Simulation summary

beta′-CuZn(110) slab, 6.3 Å thick film by r2SCAN+D3(BJ) (remark: doubtful) => density of states within about 0.2 eV of the Fermi energy 0.294 states/eV per atom
L10 NiFe (space group P4/mmm), (110) surface, 7.0 Å film by PBE => density of states within about 0.2 eV of the Fermi energy 1.031 states/eV per atom, maximum local spin moment 2.989 μ_B
RhPbBi(010) slab (space group No. 46), 6.7 Å thick film by PBEsol => density of states within about 0.2 eV of the Fermi energy 0.426 states/eV per atom
TiBr3 (space group No. 148), two-dimensional structure, N = 2 layers by r2SCAN (remark: doubtful: the run may have ended in a false, metastable or unconverged electronic or spin state) => density of states within about 0.2 eV of the Fermi energy 0.743 states/eV per atom, spin polarization around the Fermi energy 100 %
ordered MoGe0.5Si1.5 (space group No. 38) by PBEsol (remark: doubtful) => density of states within about 0.2 eV of the Fermi energy 0.098 states/eV per atom
NbSe2 (space group P63/mmc), sheet, 2 layers by r2SCAN => density of states within about 0.2 eV of the Fermi energy 0.841 states/eV per atom
PtSn2, film, in (111) orientation,, thickness ~11 Å, Ag replacing the outermost Sn atoms by PBE => density of states within about 0.2 eV of the Fermi energy 0.383 states/eV per atom
TiCu, film, in (100) orientation,, thickness ~8 Å, Co replacing the outermost Cu atoms by PBE => density of states within about 0.2 eV of the Fermi energy 1.089 states/eV per atom, spin polarization around the Fermi energy -17.66 %, maximum local spin moment 0.852 μ_B
Cu(111) slab (space group No. 225), 22.7 Å thick film by PBEsol+D3(BJ) => density of states within about 0.2 eV of the Fermi energy 0.313 states/eV per atom
FeMn (space group Pm-3m), (110) surface, 5.9 Å film by LDA (remark: doubtful: the cells may differ in a second way, such as a distortion that only some of them made, so their differences needn't come from the stated change) => density of states within about 0.2 eV of the Fermi energy 1.707 states/eV per atom
AuCuSn8(010) slab (space group No. 21), 17.4 Å thick film by PW91 (remark: doubtful) => density of states within about 0.2 eV of the Fermi energy 0.492 states/eV per atom
TaGeSi(0001) slab (space group No. 153), 8.9 Å thick film by r2SCAN (remark: doubtful) => density of states within about 0.2 eV of the Fermi energy 0.666 states/eV per atom
Cr3B4 (space group Immm) by r2SCAN+rVV10 => density of states within about 0.2 eV of the Fermi energy 0.609 states/eV per atom
Ti2CO(11-20) slab (space group No. 166), 9.0 Å thick film by PBEsol => density of states within about 0.2 eV of the Fermi energy 0.358 states/eV per atom
Li2Zn(11-20) slab (space group No. 160), 5.7 Å thick film by PBE => density of states within about 0.2 eV of the Fermi energy 0.403 states/eV per atom
delta-TiH2(110) slab (space group No. 225), 10.9 Å thick film by PBEsol => density of states within about 0.2 eV of the Fermi energy 0.542 states/eV per atom
fcc Co(111) slab, 14.2 Å thick film by RPBE => density of states within about 0.2 eV of the Fermi energy 1.097 states/eV per atom, spin polarization around the Fermi energy -71.68 %, maximum local spin moment 1.812 μ_B
FeNi6 (space group C2/m), (100) surface, 4.1 Å film by LDA => density of states within about 0.2 eV of the Fermi energy 1.612 states/eV per atom, spin polarization around the Fermi energy -79.31 %, maximum local spin moment 2.908 μ_B
NbTiN2(11-20) slab (space group No. 156), 9.6 Å thick film by r2SCAN => density of states within about 0.2 eV of the Fermi energy 0.455 states/eV per atom
BaCu2As2 (space group No. 139) by PBE+D3(BJ) => density of states within about 0.2 eV of the Fermi energy 0.439 states/eV per atom
rock-salt ZrN (space group Fm-3m), (001) surface, 11.5 Å film by optB88-vdW => density of states within about 0.2 eV of the Fermi energy 0.363 states/eV per atom
NiCoAl (space group F-43m) by revPBE => density of states within about 0.2 eV of the Fermi energy 1.542 states/eV per atom, Fermi velocity averaged over the Fermi surface 1.794 10⁵ m/s, spin polarization around the Fermi energy -67.13 %, maximum local spin moment 0.900 μ_B
TiGa3(111) slab (space group No. 221), 6.8 Å thick film by r2SCAN => density of states within about 0.2 eV of the Fermi energy 0.523 states/eV per atom
MgPb(11-20) slab (space group No. 166), 5.3 Å thick film by PBEsol => density of states within about 0.2 eV of the Fermi energy 0.482 states/eV per atom
BaMn2As2 (space group I4/mmm), (101) surface, 11.2 Å film by PBE (remark: not the ground state) => density of states within about 0.2 eV of the Fermi energy 0.628 states/eV per atom, spin polarization around the Fermi energy -12.37 %, maximum local spin moment 2.957 μ_B
MnFe6(100) slab (space group No. 12), 10.1 Å thick film by PBE (remark: doubtful) => density of states within about 0.2 eV of the Fermi energy 1.291 states/eV per atom, spin polarization around the Fermi energy -13.71 %, maximum local spin moment 2.538 μ_B
NiCu3 (space group Pmmm), (110) surface, 8.2 Å film by PBE (remark: doubtful) => density of states within about 0.2 eV of the Fermi energy 0.617 states/eV per atom
ZrVAs2Cl2 (space group No. 6), two-dimensional structure, 1 layer thick by PBE+D3(BJ) => density of states within about 0.2 eV of the Fermi energy 0.566 states/eV per atom, spin polarization around the Fermi energy 77.35 %, maximum local spin moment 1.029 μ_B
ScHf5(10-10) slab (space group No. 189), 19.1 Å thick film by PBE => density of states within about 0.2 eV of the Fermi energy 0.760 states/eV per atom
HfZrC2 (space group P4/mmm), (110) surface, 4.7 Å film by LDA (VWN) (remark: doubtful) => density of states within about 0.2 eV of the Fermi energy 0.083 states/eV per atom
NbW2S6 (space group Cm) by PBE+D3(BJ) => density of states within about 0.2 eV of the Fermi energy 0.330 states/eV per atom
BaPb3(0001) slab (space group No. 166), 14.2 Å thick film by PBE => density of states within about 0.2 eV of the Fermi energy 0.444 states/eV per atom